| Crystal | Space group | Method | Formation energy [eV per atom] | observed |
|---|---|---|---|---|
| tetragonal Ni2B | I4/mcm | GGA-PBEsol | -0.35 | formation enthalpy = -63.8 kJ/mol (tetragonal, 298 K) |